Computed values

Q: What does DD-PBE0 on HSE06 geometries give for Sc on Hf's site next to interstitial Cu in monoclinic HfO2 [P21/c] (charge -1, spin 1/2, about C1 symmetry, nucleus: Hf with 7 O at 2.08 to 2.26 Å and 1 Cu at 2.68 Å, 2.68 Å from the atom with the most spin) (remark: hardly checked against measurements for such a metal; this charge is never the stable one; the orbital term is left out, and may be large; the isotropic part lacks core polarization)?
A: The A_iso(¹⁷⁷Hf) is -2.31 MHz and the ¹⁷⁷Hf anisotropic hyperfine parameter b (A∥ = a + 2b) is 3.75 MHz.